When BaSrWMoO8 [I-4, no. 82] is calculated with DFT (PBEsol), the B0 is 66 GPa.
When ZrCrN [P4/nmm, no. 129] is calculated with MACE-MPA-0 (machine-learned potential), the C44 is 83.21 GPa, the Poisson's ratio (Voigt–Reuss–Hill average) is 0.290, the polycrystalline longitudinal sound velocity is 7.422 km s⁻¹, the shear sound speed (polycrystalline) is 4.036 km s⁻¹ and the elastic Debye temperature θD is 577.8 K.
We ran r2SCAN meta-GGA on K2NiF4-type Ca2SiO4 (uniaxial strain ε = +2.4% along [110]) and found that its static dielectric constant is 16.5.
We ran LDA+SOC on PoO2 [Fm-3m] (+3% biaxial strain in the (001) plane) and found that its strain energy is 26.14 meV atom⁻¹ and its average of the two in-plane principal stresses (tension taken as positive) is 10.43 GPa.
We ran SCAN on SnTiSSe3 [P3m1, no. 156] (remark: doubtful: the gap is so narrow that the bands may be crossed or inverted) and found that its computed direct band gap is 0.403 eV.
We ran vdW-DF2 on ordered Mg0.5Cd0.5Se [R3m, no. 160] and found that its volume per atom is 30.0 A^3/atom.
When RuSbS [P21/c, no. 14] is calculated with DFT (PBEsol) (remark: without LO-TO splitting), the top zone-centre optical mode is 425 cm⁻¹.
We ran r2SCAN meta-GGA on GeTiO4 [P21/c, no. 14] and found that its volume per atom is 9.9 A^3/atom.